TaZnGa2 (P4/mmm) | GGA-PBEsol | volume per atom: 15.1 Å³/atom
Li4GaAl3O8 (R-3m, no. 166) | r²SCAN | density: 3.88 g/cm3 | decomposition energy (negative if stable): 18 meV/atom | cohesive energy Ec: 5.43 eV atom⁻¹
hafnium pentatelluride (Cmcm, no. 63) | r2SCAN+D4 | formation energy per atom: -0.51 eV atom⁻¹
BiB2AsO6 (P1) | DD-r2SCANH with spin-orbit coupling | calculated VBM–CBM gap: 5.18 eV
NaLiNi3Ga5 (P4/nmm, no. 129) | r2SCAN+rVV10 | K0: 88 GPa
Ta16W16O87Te (R3m, no. 160) | r²SCAN | formation energy per atom: -2.61 eV atom⁻¹
Ca4Pt (I4/mmm) | r²SCAN | volume per atom: 36.4 Å³/atom
CsRbNi12In14 (R3m, no. 160) | r2SCAN+rVV10 | formation energy per atom: -0.21 eV atom⁻¹
BaCaSi (Pnma, no. 62) | a fit to the RPA's screening (on r2SCAN's bands) | range-separation parameter: 1.14 Å⁻¹
Ca9In2O12 (P1, no. 1), ion: Cu, by: interstitial, directions: 1 | r2SCAN (on a learned potential's structures, which DFT didn't relax again where its forces were small, with any size correction from that potential's own relaxations) | Em (Cu_i, lowest-barrier path): 3.49 eV
Cu5Al5GeO12 (Pm, no. 6) | r2SCAN+U+rVV10 | calculated isolated monolayer bandgap: 2.58 eV
La4Ni3O9 (Cmc21, no. 36) | r2SCAN+U | formation energy per atom: -2.77 eV atom⁻¹